Within DFT-PBEsol, the Ru solute atom at the (111) surface of cubic copper (Fm-3m) (substitutional Ru on a first-layer Cu site at the terrace center, unreconstructed (557) with {100}-microfaceted (A) steps, terrace width 12.4 Å, Ru spacing 7.6 Å parallel to the step) is found to have a height h above the ideal (unrelaxed) terrace of -0.04 Å and a minimum Ru-Cu distance of 2.51 Å.